With DFT (r2SCAN), we obtain for Ba3Ge2Si2 in Immm a cell length a of 4.193 Å, a lattice parameter b of 5.093 Å and a cell length c of 19.27 Å.
Experiment gives BrF3RbSb (P-1) a density of 4.23 g/cm³ (triclinic, single crystal, measured density). With hybrid DFT (HSE06), we obtain for BrF3RbSb in P-1 a cell length a of 4.586 Å, a lattice parameter b of 7.851 Å, a cell length c of 9.026 Å, a crystal density of 4.002 g/cc, an avg. NN distance r_NN of 2.294 Å and a minimum interatomic distance of 1.950 Å.